formula  case  method  remark  result
the reaction CHCHO* → CCHO* + H* on Mo(321)  -  RPBE//rev-vdW-DF2  -  activation barrier from the adsorbed reactant 0.48 eV
periclase (magnesium monoxide)  oxygen-site chlorine (Cl(O)), best-case growth conditions for incorporation, μ_Cl = -3.24 eV and μ_O = -5.95 eV with the elemental standard states as zero  r²SCAN with HSE06 band edges  not checked against measurements  formation energy with Fermi level at valence band top (charge +1) -1.46 eV; formation energy with Fermi level in mid gap 1.81 eV